According to transition-state theory with Eckart tunneling on PW6B95-D3(BJ)//ωB97X-D3(BJ), the gas-phase protolysis TaI5 + (CH3)2NNH2 → Ta(CH3N(CH3)NH)I4 + HI (remark: the same calculation in ωB97M-V missed its lab check on rates; overstated, as the saddle lies below the reactants) has a log10(k∞/cm³ molecule⁻¹ s⁻¹) at 100 °C of -15.4, a log10(k∞/cm³ molecule⁻¹ s⁻¹) at 200 °C of -15.5, a log10(k∞/cm³ molecule⁻¹ s⁻¹) at 300 °C of -15.5 and a log10(k∞/cm³ molecule⁻¹ s⁻¹) at 400 °C of -15.5.
According to transition-state theory with Eckart tunneling on PBE0-D3(BJ)//ωB97X-D3(BJ), the gas-phase reaction AlH(CH₃)₂ + CH₃CH₂OH → Al(CH₃CH₂O)(CH₃)₂ + H₂ (remark: the same calculation in ωB97M-V missed its lab check on rates; overstated, as the saddle lies below the reactants) has a log10(k∞/cm³ molecule⁻¹ s⁻¹) at 100 °C of -9.6, a log10(k∞/cm³ molecule⁻¹ s⁻¹) at 200 °C of -10.5, a log10(k∞/cm³ molecule⁻¹ s⁻¹) at 300 °C of -11.2 and a log10(k∞/cm³ molecule⁻¹ s⁻¹) at 400 °C of -11.6.
According to transition-state theory with Eckart tunneling on ωB97M-V//ωB97X-D3(BJ), the gas-phase reaction PtF₆ + CH₃CH₂OH → Pt(CH₃CH₂O)F₅ + HF (remark: this method missed its lab check on rates; in ωB97M-V at 300 °C it's limited by collisions, so only an upper bound; overstated, as the saddle lies below the reactants; strong spin-orbit coupling is left out) has a log10(k∞/cm³ molecule⁻¹ s⁻¹) at 100 °C of -9.5, a log10(k∞/cm³ molecule⁻¹ s⁻¹) at 200 °C of -9.4, a log10(k∞/cm³ molecule⁻¹ s⁻¹) at 300 °C of -9.4 and a log10(k∞/cm³ molecule⁻¹ s⁻¹) at 400 °C of -9.3.
According to transition-state theory with Eckart tunneling on r2SCAN-D4//ωB97X-D3(BJ), the gas-phase ligand exchange Rh(CH2CHCH2)3 + Zn(C2H5)2 → Rh(CH2CHCH2)2(C2H5) + Zn(CH2CHCH2)(C2H5) (remark: not checked against measurements; part of the path wasn't followed, so the barrier may be higher; a lower saddle may exist) has a log10(k∞/cm³ molecule⁻¹ s⁻¹) at 100 °C of -21.7, a log10(k∞/cm³ molecule⁻¹ s⁻¹) at 200 °C of -20.7, a log10(k∞/cm³ molecule⁻¹ s⁻¹) at 300 °C of -19.9 and a log10(k∞/cm³ molecule⁻¹ s⁻¹) at 400 °C of -19.4.
At the transition-state theory with Eckart tunneling on PW6B95-D3(BJ)//ωB97X-D3(BJ) level, the gas-phase ligand exchange TaH3Cp2 + Zn(C2H5)2 → TaH2(C2H5)Cp2 + ZnH(C2H5) (remark: not checked against measurements; part of the path wasn't followed, so the barrier may be higher) shows a log10(k∞/cm³ molecule⁻¹ s⁻¹) at 100 °C of -26.6, a log10(k∞/cm³ molecule⁻¹ s⁻¹) at 200 °C of -24.4, a log10(k∞/cm³ molecule⁻¹ s⁻¹) at 300 °C of -23.0 and a log10(k∞/cm³ molecule⁻¹ s⁻¹) at 400 °C of -21.9.
According to transition-state theory with Eckart tunneling on PW6B95-D3(BJ)//ωB97X-D3(BJ), the gas-phase reaction of Al(CH₃CH(CH₃)O)(CH₃)₂ with CH₃CH₂OH to form Al(CH₃CH₂O)(CH₃)₂ and CH₃CH(CH₃)OH (remark: the same calculation in ωB97M-V missed its lab check on rates; overstated, as the saddle lies below the reactants) has a log10(k∞/cm³ molecule⁻¹ s⁻¹) at 100 °C of -9.7, a log10(k∞/cm³ molecule⁻¹ s⁻¹) at 200 °C of -9.9, a log10(k∞/cm³ molecule⁻¹ s⁻¹) at 300 °C of -10.6 and a log10(k∞/cm³ molecule⁻¹ s⁻¹) at 400 °C of -11.3.
At the transition-state theory with Eckart tunneling on CCSD(T)//ωB97X-D3(BJ) level, the gas-phase reaction SiF₂(NH₂)₂ + NH₃ → SiF(NH₂)₃ + HF (remark: the same calculation in ωB97M-V missed its lab check on rates) shows a log10(k∞/cm³ molecule⁻¹ s⁻¹) at 100 °C of -27.6, a log10(k∞/cm³ molecule⁻¹ s⁻¹) at 200 °C of -24.8, a log10(k∞/cm³ molecule⁻¹ s⁻¹) at 300 °C of -22.9 and a log10(k∞/cm³ molecule⁻¹ s⁻¹) at 400 °C of -21.5.
According to transition-state theory with Eckart tunneling on r2SCAN-D4//ωB97X-D3(BJ), the gas-phase reaction GeCl(NH₂)₃ + NH₃ → Ge(NH₂)₄ + HCl (remark: the same calculation in ωB97M-V missed its lab check on rates) has a log10(k∞/cm³ molecule⁻¹ s⁻¹) at 100 °C of -19.8, a log10(k∞/cm³ molecule⁻¹ s⁻¹) at 200 °C of -17.8, a log10(k∞/cm³ molecule⁻¹ s⁻¹) at 300 °C of -16.6 and a log10(k∞/cm³ molecule⁻¹ s⁻¹) at 400 °C of -16.0.